Simulation summary

Task: estimate the GGA-PBE result for PdCo (#187).
Answer: mean Fermi speed 3.189 10⁵ m/s, spin polarization near EF -75.46 % and max. atomic spin moment ms 1.994 μB
As measured, PdCo (phase not stated) has an ordered moment of 2 μB (for Co, neutron diffraction).

Q: What does r²SCAN+rVV10 give for ZrHfSe₃Te (#156) ((0001) plane strained biaxially by +0.5%)?
A: The calculated bandgap energy is 0.00 eV.